Calculated properties

NaCl-type CaSe | HSE06, on the structure from r2SCAN, of the electrons alone, at long wavelengths | index of refraction calculated with HSE06 2.229 | HSE06 birefringence 0.000; vs measured: refractive index 2.274 (B1, at 589 nm)